intermetallic Mn<sub>2</sub>Co<sub>3</sub>Ga (space group P-3m1) | r²SCAN | net magnetization 0.72 μB per atom
Gd<sub>2</sub>Si<sub>2</sub>O<sub>7</sub> (space group P2<sub>1</sub>/c) | r²SCAN+U ΔSCF, scaled to measurement | est. first 4f-to-5d transition energy of Ce(III) in absorption 3.46 eV